Computed values

formula & case & method & remark & quadrupole coupling C_Q of ¹⁷O [MHz] \\
\hline
amorphous InGaZnO$_4$ cooled from the melt at 3 K/ps & O atom (bonded to 1 In and 3 Zn at 1.96 to 2.18 Å), defect-free, quenched sample 2 & HSE06 on r²SCAN geometries & such values missed their lab check; a learned potential made the glass & -2.62 \\